* monoclinic Tl₂HfI₄Br₂ [C2/m, no. 12]: r2SCAN+rVV10 b-axis electron effective mass 0.65 mₑ, electron mass 19° off the c-axis 1.1 mₑ, conduction-band effective mass 19° off the bc-plane normal 6.3 mₑ
* LiAuI3 [P-1]: r2SCAN+rVV10 heat of formation -0.52 eV/atom